rearranged NH<sub>2</sub>/NH-terminated amorphous Si<sub>3</sub>N<sub>4</sub> after adsorption of 0.9 HCl/nm² (1.16 nm² surface cell) was studied in rev-vdW-DF2//r2SCAN+rVV10 (remark: a rebuilt layer, which a real surface needn't reach; one patch of a glass that a learned potential made; the starting surface has a lower form), where its ΔE<sub>vac</sub> vs. the unmodified surface (referenced to the potential deep in the slab) equals -0.10 eV.
The F<sub>O</sub>–Hf<sub>Si</sub> complex in α-quartz silica (N↑ − N↓ equivalent to 0 μB at q = +1 and 1 μB at q = 0, higher-lying local minimum at q = +1) was studied in DFT (r2SCAN) (remark: it has rearranged away from the named sites; one charge is never the lowest (negative U); the carrier changes its orbital on the way; one vibration describes it poorly; from an extrapolated curve; such barriers missed their lab check, and real ones can be far lower), where its activation barrier for capture of an electron at charge +1, Marcus model equals 0.16 eV and its Marcus barrier for hole capture in charge state 0 equals 0.07 eV.
A kink in the step along [1-11] on the (110) surface of tantalum (space group No. 229) (kinked (11 7 -2) surface without reconstruction, kink separation 7.6 Å, terraces of width 9.0 Å, 8-coordinate tantalum atom counting bonds up to 3.41 Å) was studied in DFT (PBEsol), where its outward relaxation perpendicular to the vicinal surface relative to the bulk-terminated position equals -0.19 angstrom, its average bond length change relative to bulk equals -3.0 % and its mean energy of the filled d states (E<sub>F</sub> set to zero) equals -1.57 eV.
Within DFT (r2SCAN), the Tc<sub>Mg</sub> defect in magnesium oxide (net charge -1 e) (remark: such values missed their lab check) is found to have an O 1s binding-energy shift from the defect-free crystal in the initial-state approximation (average of 6 atoms 2.2 Å from the defect center) of -0.43 eV.
Within HISS, an O vacancy with 2 N in place of 2 O beside it near the interface of amorphous HfO2 on amorphous SiO2 (0.3 Å into the amorphous HfO2 from interface 1) (remark: one site in one model; a lower structure may be missing; includes a wider rearrangement of the stack; not checked against measurements) is found to have a passivation reaction energy (exothermic negative), chemical potentials from N<sub>2</sub> and O<sub>2</sub> molecules, Fermi level at midgap of amorphous HfO<sub>2</sub> of 6.68 eV.
Ca on Ga's site next to interstitial Ga in wurtzite GaN (space group P63mc) (charge +2, atom: Ca with 6 N at 2.09 to 2.65 Å and 5 Ga at 2.48 to 2.63 Å, part of the defect) was studied in PBEsol ΔSCF on r2SCAN geometries (remark: such values missed their lab check, which had only other elements), where its Ca 2p core-level binding energy shift relative to substitutional Ca on the Ga site in charge state -1 equals 1.20 eV.
Within PBE0-D3(BJ) on r2SCAN+rVV10 geometries, the reaction Si-H + NH3 → Si-NH2 + H2 of one molecule with one Si-H bond in silicon-rich amorphous SiN:H containing 13 at.% hydrogen (modeled as Si<sub>52</sub>N<sub>56</sub>H<sub>16</sub>) (averaged over 3 representative bonds) (remark: barely checked against measurements; the glass is a bond-switching model; probably about 0.2 eV too low, to judge by coupled cluster on molecules; at some sites a higher saddle may lie on the way; at some sites it includes the molecule's move from another atom, where it may react more easily) is found to have a transition-state energy above the molecule's lowest state beside the bond of 1.41 eV.
The band of the symmetric Si-C stretch of CH3 bonded to Si (one mode per cell) at the reacting site before the step O-H* + O-SiMe2(NMe2)* → (O)2SiMe2* + HNMe2 (earlier: SiMe2(NMe2)2 binds at O-H and loses NMe2 as HNMe2) on a-InGaZnO<sub>4</sub> surface at a coverage of 6.9 OH/nm² (cell area 1.2 nm²) was studied in DFT (PBEsol) (remark: such values missed their lab check in r2SCAN+rVV10; one small patch, and a learned potential made the glass), where its harm. freq. equals 668 cm⁻¹.
An O atom (bonded to 2 In and 1 Zn; to 2 In and 2 Zn without the defect; 2.89 Å from the defect) at an O vacancy holding one H (charge -1; as H on metal; the missing O was bonded to 3 In and 1 Zn; nearest metals Zn at 1.8 Å, In at 1.9 Å, Zn at 2.0 Å, In at 2.8 Å and In at 3.7 Å) in a-In-Zn-O (cation ratio In:Zn = 1:3) was studied in LAK on r2SCAN geometries (remark: such values missed their lab check; a learned potential made the glass; it may ionize in a larger cell; metals trap two of the electrons, and in HSE06 such forms are almost never as stable as charge +1; includes a lasting rearrangement of the glass), where its ¹⁷O quadrupole coupling C_Q (eQV_zz/h) equals 4.01 MHz.
Within r2SCAN with HSE06 band edges + a polaron self-interaction correction, the Li<sub>Si</sub> defect in silicon carbodiimide nitride (space group No. 41) (remark: an unsure finite-size correction) is found to have a zero-phonon line for electron capture in charge state -2 of 2.36 eV, a structural relaxation energy after a defect of charge -2 captures an electron of 0.79 eV, an average phonon energy ⟨ħω⟩ for electron trapping at a defect of charge -2 of 111 meV, a HR factor S, lower limit (e⁻ capture, charge state -2) of 7.1, a classical electron capture barrier for charge state -2 of 0.78 eV and a PL FWHM (300 K, electron capture, initial charge -2) of 0.71 eV.
inward diffusion of F at the Al/Ir-terminated IrAl(110) surface (the most weakly bound atom of an adsorbed layer of 5.9 F atoms/nm² (3 per cell), with the others left on the surface, from its most stable site on the surface to that up to 2.15 Å deep) was studied in BEEF-vdW on rescaled rev-vdW-DF2 geometries (remark: not checked against measurements; a whole plane shifted sideways, so it may depend on the slab's size; the saddle leads to a state with another adatom moved), where its overall activation barrier E<sub>a</sub> (not ZPE-corrected) equals 5.12 eV.
the reaction Ni(CH2CHCH2)(Cp)* → Ni(cyclo[CCHCHCHCH])(CH2CHCH2)* + H* on Si-terminated NiSi2(111) precovered with 5.2 CH2CHCH2 per nm² (surface cell area 1.15 nm²) was studied in rev-vdW-DF2 (remark: this method missed its lab check on clean surfaces' barriers; the layer has a lower arrangement that the search missed; the saddle has no imaginary mode on a rigid slab; the surface itself rearranges; counts from the reactant's rearranged layer; the search may have missed a lower arrangement of the layer; a lower path may have been missed), where its E<sub>TS</sub> relative to the gas-phase reactant equals 2.08 eV.
Within DFT (r2SCAN), the recoil ejection of S from the surface of monolayer of MoS2, then modified (S replaced by 2 O: 2.9 per nm²) (S knocked outward at 0° to the surface normal, starting 2.17 Å below the highest atom, 4 S-Mo bonds to the substrate, 1.40 nm² supercell at 0 K) (remark: not checked against measurements) is found to have a single-point removal energy of neutral S with no geometry optimization of 5.78 eV.
MoOF<sub>4</sub> adsorbed on the Mo(110) surface precovered with 14.3 × 10^14 Al atoms/cm² (surface cell area 1.12 nm²) was studied in RPBE//rev-vdW-DF2 (remark: the same calculation in rev-vdW-DF2 missed its lab check on clean surfaces; an adsorbed state may be short-lived; it may split as it lands), where its binding energy to the surface (negative if bound) equals -1.93 eV and its adsorption energy difference from the bare surface (positive if weaker) equals 0.08 eV.
Within ωB97M-V//r2SCAN+rVV10, the ligand transfer F* + SiCl2(CH3)2 → Cl* + SiFCl(CH3)2, which hands Cl to a top Zr atom (originally bonded to 6 F) on a-ZrF<sub>4</sub> (1.39 nm² surface cell) (remark: not checked against measurements; one site of one small amorphous model) is found to have an adsorption energy before reaction (negative if bound) of -0.60 eV, an energy change of reaction, separated reactants to products after desorption of -0.18 eV, a ΔE from separated reactants to adsorbed products, prior to desorption of -0.89 eV and a product desorption energy of 0.71 eV.
Within r2SCAN ΔSCF on HSE06 geometries, a Si atom (bonded to 1 H at 1.44 Å and 3 O at 1.61 to 1.64 Å; bonded to the added H; 2.6 Å into the amorphous SiO2 from the interface at the Si face (0001) of 4H-SiC) at an O vacancy with added 2 H (charge 0; 1.0 Å into the amorphous SiO2 from the interface at the Si face (0001) of 4H-SiC) in a stack of SiO<sub>2</sub> on polar 4H-SiC surfaces (remark: atoms' shifts narrowly missed their lab check; one small model of the interface; the frozen core made Si's shifts 12% too large in test molecules; includes this model's interface dipole) is found to have a ΔE<sub>B</sub>(Si 2p) relative to the mean E<sub>B</sub> inside the 4H-SiC without the defect of 1.53 eV.
Within r2SCAN with semicore states, an O atom (bonded to 4 In at 2.14 to 2.29 Å) in a-In-Zn-O (cation ratio In:Zn = 5:1) (pristine structure from quench run 7) (remark: such values missed their lab check; a learned potential made the glass) is found to have a ¹⁷O quadrupole coupling C_Q (eQV_zz/h) of -1.07 MHz.
Au interstitial in a-HfO<sub>2</sub> (mean over the most stable site of each cell) was studied in r2SCAN+rVV10 on r2SCAN geometries (remark: not checked against measurements; a learned potential made the glass), where its charge-state transition level (+3/+1) referenced to the VBM equals 0.59 eV and its charge-state transition level (+1/-1) referenced to the VBM equals 2.47 eV.
Within DFT (r2SCAN), a Ga atom (bonded to 4 O; 2.26 Å from the defect) at an O vacancy holding two H (charge 0; as two H on metals; the missing O was bonded to 2 Ga and 1 Zn; nearest metals Ga at 2.0 Å, Zn at 2.0 Å, Ga at 2.3 Å, Ga at 3.2 Å and Ga at 3.2 Å) in a-Ga-Zn-O (cation ratio Ga:Zn = 2:1) (remark: such values missed their lab check; a learned potential made the glass) is found to have a ⁷¹Ga C_Q of 31.7 MHz and an asymmetry parameter η of the electric field gradient tensor of 0.44.
Within hybrid DFT (HSE06), an N vacancy with added H near the interface of Al2O3 on GaN(0001) (4.1 Å into the GaN from interface 1, the Ga face, (0001), of GaN against Al2O3) (remark: one site in one model; not checked against measurements) is found to have a binding energy of H relative to a free H atom (positive if bound), charge state +1 before and after binding of 1.36 eV, a binding energy of H relative to a free H atom (positive if bound), charge state 0 before and after binding of 2.33 eV and a binding energy with respect to free atomic hydrogen for a Fermi level at the GaN conduction-band edge (positive means favourable) of 2.14 eV.
A Cl atom (bonded to Si) of intact adsorbed SiCl2 on Ir(111) (clean surface) (surface concentration Γ = 0.98 nm⁻²) was studied in r2SCAN on r2SCAN+rVV10 geometries (remark: at best metastable, as a reacted form is lower), where its Bader atomic charge q(Cl) in the electronic ground state equals -0.73 e, its final-state partial charge on Cl from Bader analysis, including the charge of the core hole equals -0.05 e and its extra electrons in the adsorbate's Bader volumes with the core hole relative to the ground state (overestimate of charge transfer) equals 0.82.
The Mg<sub>Zr</sub>–Ti<sub>Zr</sub> complex in monoclinic zirconia (space group No. 14) (charge -1, spin 1/2, about C1 symmetry, nucleus: O with 3 Zr at 2.06 to 2.22 Å, 2.62 Å from the atom with the most spin) was studied in r2SCAN on HSE06 geometries (remark: this charge is never the stable one), where its site spin magnetisation (Voronoi-cell integration) equals 0.085 electrons.
a bilayer of ZrSSe (Se-Zr-S from the bottom) on PtSe2 in AbC CbA stacking (sites lettered from the bottom, anions in capitals, strained to a common lattice) was studied in HSE06-D3(BJ) on r2SCAN+rVV10 geometries (remark: not checked against measurements; sensitive to the layer spacing, which this method didn't relax), where its stacking energy with respect to AbC AcB equals 131.67 meV per unit cell.
Within ωB97M-V/C-PCM//B3LYP-D4, F⁻-induced Si-N bond rupture with NH<sub>4</sub>⁺ present in the Si(CH<sub>2</sub>SiH<sub>3</sub>)(OH)<sub>2</sub>-NHSiH<sub>3</sub> cluster model of SiCN in aqueous media (3 more waters included explicitly, 1 mol dm⁻³ etchant with its components already associated, proceeds associatively) (remark: this method missed its lab check) is found to have a free energy of the pre-reaction complex with respect to the isolated reactants at 25 °C of 19.9 kJ mol⁻¹, a ΔG‡(TS1) vs. separated reactants (Si–F formation, 25 °C) of 46.6 kJ mol⁻¹, a G(first intermediate, adduct) − G(separated reactants) at 25 °C of 35.4 kJ mol⁻¹, a relative Gibbs energy of TS2 (hydrogen transfer, 25 °C, separated reactants as zero) of 55.6 kJ mol⁻¹, a ΔG of the second intermediate vs. separated reactants (adduct, 25 °C) of 25.2 kJ mol⁻¹ and a free energy of adduct intermediate IM3 with respect to the isolated reactants at 25 °C of 43.5 kJ mol⁻¹.